{"formula": "half-Heusler YAuSn", "sg": "F-43m", "case": "(100) surface plane, terminated by half a layer of Au, with YSn beneath, from the bulk band edges", "xc": "HSE", "ionisation energy [eV]": 3.8}
{"formula": "SrNi2Fe(PO4)3", "sg": "Imma", "case": "(110) surface plane, terminated by half a layer of Fe, with O beneath, from the bulk band edges", "xc": "r²SCAN+U", "ionisation energy [eV]": 6.8}
{"formula": "Ca2TiO4", "sg": "Pnma", "case": "(100) surface plane, Ca-terminated, with 2 O beneath, from the bulk band edges", "xc": "HSE", "ionisation energy [eV]": 5.4}
{"formula": "Sr(VO)2(PO4)2", "sg": "Fdd2", "case": "(010) surface plane, V-terminated, with 2 O beneath, from the bulk band edges", "xc": "HSE", "ionisation energy [eV]": 8.8}
{"formula": "CuMg5O6", "sg": "C2/m", "case": "(131) surface plane, CuMg5O6-terminated, with CuMg5O6 beneath, from the bulk band edges", "xc": "HSE", "ionisation energy [eV]": 5.5}
{"formula": "Cu2InAlTe4", "sg": "I-4", "case": "(101) surface, ending in Te over In, from the bulk band edges", "xc": "r²SCAN+rVV10", "ionisation energy [eV]": 4.9}
{"formula": "AgCrHfS4", "sg": "Imma", "case": "(001) surface plane, Ag-terminated, with Cr2S4 beneath, from the bulk band edges", "xc": "HSE", "ionisation energy [eV]": 6.1}
{"formula": "ordered In0.2Al0.8Sb", "sg": "Imm2", "case": "(010) surface plane, AlSb-terminated, with InSb beneath, from the bulk band edges", "xc": "HSE", "ionisation energy [eV]": 5.0}
{"formula": "PrP3O9", "sg": "C2221", "case": "(001) surface plane, terminated by half a layer of O, with O and PO3 beneath, from the bulk band edges", "xc": "HSE", "remark": "4f levels left out", "ionisation energy [eV]": 8.7}
{"formula": "ordered ZnTe0.125Se0.875", "sg": "F-43m", "case": "(110) surface plane, Zn4TeSe3-terminated, with Zn4Se4 beneath, from the bulk band edges", "xc": "HSE", "ionisation energy [eV]": 6.1}
{"formula": "Na3YBr6", "sg": "P21/c", "case": "(10-1) surface plane, Br-terminated, with Br, Br and Na beneath, from the bulk band edges", "xc": "HSE", "ionisation energy [eV]": 8.0}
{"formula": "Sr2SnS5", "sg": "P21212", "case": "(041) surface plane, terminated by 2 S (out of SnS5), with Sr4S3, 2 S, SnS3 (out of SnS5) and Sn beneath, from the bulk band edges", "xc": "r²SCAN", "ionisation energy [eV]": 5.6}
{"formula": "Ba5Si8O21", "sg": "C2/c", "case": "(100) surface plane, O-terminated, with Ba beneath, from the bulk band edges", "xc": "r²SCAN", "ionisation energy [eV]": 6.5}
{"formula": "AlTiNbO6", "sg": "P42nm", "case": "(100) surface plane, terminated by 3 O, with AlTiNb beneath, from the bulk band edges", "xc": "HSE", "ionisation energy [eV]": 8.6}
{"formula": "monoclinic CuF2", "case": "(11-1) surface plane, F-terminated, with F and 2 Cu beneath, from the bulk band edges", "xc": "r²SCAN", "ionisation energy [eV]": 7.3}
{"formula": "Ba2SrBN3", "sg": "P4/mmm", "case": "(100) surface plane, terminated by half a layer of Ba2N, with SrBN2 beneath, from the bulk band edges", "xc": "r²SCAN", "remark": "The ionisation energy lies outside the usual range, so it may be wrong", "ionisation energy [eV]": 1.4}